DFT results

Q: What does r2SCAN shifted to the HSE06 gap give for monoclinic Li3Ca2RuO6 (C2/m)?
A: The refractive index at long wavelengths is 2.05, the electronic permittivity is 4.19, the refractive index at 589 nm is 2.14, the birefringence at long wavelengths is 0.055, the birefringence at 589 nm is 0.057 and the Abbe number is 14.

Task: estimate the r2SCAN shifted to the HSE06 gap + spin-orbit coupling result for monoclinic PbLu2F8 (C2/m).
Answer: refractive index at long wavelengths 1.69, electronic permittivity 2.85, refractive index at 589 nm 1.70, birefringence at long wavelengths 0.022, birefringence at 589 nm 0.023 and Abbe number 58

Task: estimate the r2SCAN shifted to the HSE06 gap result for hexagonal Ca5P3H (P63/mcm).
Answer: refractive index at long wavelengths 2.78, electronic permittivity 7.74, refractive index at 589 nm 3.25, birefringence at long wavelengths 0.055, birefringence at 589 nm 0.005 and onset of direct absorption at 1 per μm 1.71 eV

Task: estimate the r2SCAN+U shifted to the HSE06 gap result for trigonal NaAc3Mn2O9 (P-3m1).
Answer: refractive index at long wavelengths 2.22, electronic permittivity 4.91, refractive index at 589 nm 2.29, birefringence at long wavelengths 0.014, birefringence at 589 nm 0.016 and Abbe number 23